When 40% GaP-alloyed GaAs:Be (N_Be = 10^19.05 cm⁻³, T_growth = 850 °C, anion share = 0.7) is calculated with VASP (PBEsol), the supersaturation expressed as a chemical potential difference is -0.679 eV. We ran r2SCAN+rVV10 on double perovskite Cs2NaLuCl6 and found that its computed bandgap is 5.9 eV.